Simulation summary

According to BEEF-vdW, trigonal CN4Ti2 in P-3m1 has a lowest ω_opt(Γ) (< 0 if imaginary) of 149.2 cm-1.
According to PET-OMat-S (machine-learned potential), β-hafnium molybdate in C2/c (uniaxially strained by -3% along [100]) has a V/N of 13 Å³ per atom.